Calculated properties

PBEsol+DMFT gives MgZrNi4 (space group F-43m) a long-time d-shell moment in the paramagnet (maximum over sites) of 0.063 μ_B, a largest instantaneous d-shell moment m$_{inst}$ of 1.003 μ_B and a quasiparticle mass enhancement of 1.361.

PBEsol+DMFT gives Co$_2$Ta (space group Fd$\bar{3}$m) (-1.5% uniaxial strain along [111]) a computed E$_g$ of 0.00 eV.